Calculated properties

The reaction HBr(g) → Br(surface) + 1/2 H2(g) on Br-covered Al(110) at a coverage of 1.1 Br atoms/nm², starting from the clean surface (0.90 nm² cell) was studied in RPBE//r2SCAN+rVV10 (remark: r2SCAN+rVV10 missed its lab check), where its mean energy change of the reaction on going from zero to this coverage equals -1.32 eV. The reaction S(g) → S(surface) on S-covered Cu(110) at a coverage of 5.6 S atoms/nm², starting from the clean surface (0.72 nm² cell) was studied in RPBE//r2SCAN+rVV10 (remark: r2SCAN+rVV10 missed its lab check), where its mean energy change of the reaction on going from zero to this coverage equals -4.26 eV. Within RPBE//r2SCAN+rVV10, the reaction OH(surface) + HBr(g) → Br(surface) + H2O(g) on amorphous HfO2 with 6.7 OH per nm², after replacing 1.7 OH per nm² by Br (1.20 nm² cell) (remark: not checked against measurements; a rebuilt layer, which a real surface needn't reach; one patch of a glass that a learned potential made) is found to have a mean energy change of the reaction on going from zero to this coverage of -0.56 eV and an interval-averaged reaction energy (coverage from 0.8/nm² to the current coverage) of -0.46 eV. Within rev-vdW-DF2//r2SCAN+rVV10, the reaction O(surface) + Cl2(g) → 2 Cl(surface) + 1/2 O2(g) on initially bare wurtzite ZnO(10-10), after replacing 1.5 O per nm² by 2 Cl each (1.34 nm² cell) (remark: not checked against measurements) is found to have a mean energy change of the reaction on going from zero to this coverage of -1.52 eV. Within HSE06//r2SCAN+rVV10, the reaction HBr(g) → Br(surface) + 1/2 H2(g) on Br-covered Si(100) at 10.2 Br atoms/nm², starting from the clean p(2×2) buckled-dimer surface (1.18 nm² cell) (remark: r2SCAN+rVV10 missed its lab check on metals; a rebuilt layer, which a real surface needn't reach) is found to have a mean energy change of the reaction on going from zero to this coverage of -1.14 eV. Within r2SCAN+rVV10, the reaction HF(g) → F(surface) + 1/2 H2(g) on F adsorbed at 7.9 nm⁻² on Ru(0001) bearing a 0.25 ML (2×2) adlayer of hcp-site O (1.01 nm² cell) (remark: this method missed its lab check) is found to have a mean energy change of the reaction on going from zero to this coverage of -0.33 eV. Within r2SCAN+rVV10, the reaction HBr(g) → Br(surface) + 1/2 H2(g) on Br-covered Mo(110) at a coverage of 10.7 Br atoms/nm², starting from the clean surface (0.84 nm² cell) (remark: this method missed its lab check) is found to have a mean energy change of the reaction on going from zero to this coverage of -1.69 eV. Within r2SCAN+rVV10, the reaction HF(g) → HF(surface, split or whole) on fluorinated monoclinic-phase ZrO2(-111) in a rearranged configuration with surface fluorine, at an adsorbed HF loading of 1.5/nm² (1.33 nm² cell) (remark: not checked against measurements) is found to have a mean energy change of the reaction on going from zero to this coverage of -1.11 eV and an interval-averaged reaction energy (coverage from 0.8/nm² to the current coverage) of -1.04 eV.